crystal; space group; functional; formation energy [eV/atom]; lab value
ZrAu; P4/nmm; RPA@r2SCAN; -0.56; -
BeSiB; F-43m; GGA-PBEsol; 0.32; -
Sc4In2C; I4/mmm; GGA-PBEsol; -0.48; -
BaO2; Immm; r2SCAN+D3(BJ)-ATM; -2.05; BaO2 (I4/mmm): formation enthalpy -634.3 kJ/mol (single crystal, 298 K)